Simulation summary

Q: What does r2SCAN meta-GGA give for interstitial Hf in monoclinic HfO2 (P21/c) (net spin 1 μB at charge +3 and 0 μB at charge +2) (remark: such energies were too low in their lab check)?
A: The vertical emission energy for radiative electron capture at charge state +3 is 0.76 eV and the vertical defect-to-conduction-band transition energy, initial charge +2 is 2.25 eV.